Simulation summary

LaAuZn in P-6m2 | r2SCAN+SOC | N(E) within ~0.2 eV of E$_F$: 0.698 states/eV per atom
4H hexagonal silver, uniaxial strain ε = +2.4% along [11$\bar{2}$0] | TM | computed E$_{gap}$: 0.00 eV; vs observed: unstrained Ag (phase not stated): band gap = 0 eV (a metal, no gap)
ordered Sc$_{0.5}$Al$_{0.5}$N in P4/mmm, +2.4% biaxial strain parallel to (001) | DFT (LDA) | computed direct band gap: 0.488 eV
chromium ditelluride in P6$_3$/mmc | r2SCAN+rVV10 (remark: not the ground state; doubtful) | cell volume per atom: 24.7 Å³/atom
YLuNb2O8 in I-4 | WC | E$_{form}$: -3.39 eV atom⁻¹
La-In-Al compound La$_3$In$_2$Al in P$\bar{3}$m1 | optB88-vdW | N(E) within ~0.2 eV of E$_F$: 0.551 states/eV per atom
Ti-Pt-Ag compound Ti$_4$PtAg in P4/mmm | DFT (r2SCAN) | cell volume per atom: 16.6 Å³/atom
KYSSe in R3m | DFT (r2SCAN) | lowest optical-branch frequency at the BZ center (negative for an imaginary mode): 105.1 1/cm | isotropic average of the lattice thermal conductivity tensor at room temperature: 4.386 W m⁻¹ K⁻¹ | lattice thermal conductivity κ$_⊥$ (normal to c) at room temperature: 5.502 W m⁻¹ K⁻¹ | c-axis lattice thermal conductivity at room temperature: 2.153 W m⁻¹ K⁻¹ | isotropic average of the lattice thermal conductivity tensor at room temperature in the absence of isotopic disorder: 4.462 W m⁻¹ K⁻¹
lutetium indium gallium nitride (LuIn$_3$GaN$_5$) in R3m | DFT (r2SCAN) (remark: without LO-TO splitting) | highest optical phonon frequency at Γ: 672 1/cm
LiCa$_2$PSe in P4/mmm | hybrid DFT (HSE06) | computed direct band gap: 2.044 eV
Ca-Li-Bi compound CaLiBi in I4/mmm, cell parameters taken from CaMgBi | DFT (PBEsol) | computed E$_{gap}$: 0.00 eV
barium silver silicide (Ba$_2$AgSi) in R3m | DFT (r2SCAN) | crystal density: 4.114 g/cm^3 | mean distance to the closest neighbouring atom: 3.036 Å | a-axis lattice constant: 4.647 Å | unit-cell parameter c: 26.59 Å | mean distance d$_{avg}$ of the 3 nearest atoms from the Ag site: 2.683 Å